Calculated properties

Formula  Symmetry  Case  Method  Result  experiment
Zn2TeSe  R3m  -  HSE06 hybrid DFT  calculated bandgap 1.51 eV  ZnSe0.5Te0.5 (alloy, F-43m): band gap 2.12 eV
Y$_{4}$NiAu$_{3}$Pb$_{4}$  P$\bar{4}$3m  neutral lead vacancy  r2SCAN meta-GGA  total magnetic moment difference (cell with one vacancy minus perfect cell) 0.00 μB  -